Calculated properties

amorphous InGaZnO4 of low density (4.75 g/cm³), O atom (bonded to 2 In, 1 Ga and 1 Zn at 2.02 to 2.30 Å), defect-free, quenched sample 6 by r2SCAN (remark: such values missed their lab check; a learned potential made the glass; the sign means little, as η is near 1) → nuclear quadrupole coupling constant C_Q of ¹⁷O -2.56 MHz, electric-field-gradient (EFG) asymmetry η 0.99